According to DFT (r2SCAN), InAlP2 (P-4m2) with Si on 3.12% of the In sites (3.4×10²⁰ cm⁻³) (ordered alloy, periodic array of neutral dopants, at the undoped r2SCAN lattice, no spin-orbit coupling) (remark: the same calculation in HSE06 missed its lab check) has an optical effective mass m*_opt from rigidly filling the undoped host's conduction band with as many electrons of 0.428 m_e and an unscreened plasma energy of the undoped host in the rigid-band approximation at the same electron concentration of 1.05 eV.